Calculated properties

tetragonal NbCuZn [I4mm] was studied in r2SCAN meta-GGA, where its 400–700 nm absorption cross section per volume of a sphere in water in the small-particle limit equals 14 μm²/μm³ and its 700–1350 nm absorption cross section per volume of a sphere in water in the small-particle limit equals 6.4 μm²/μm³.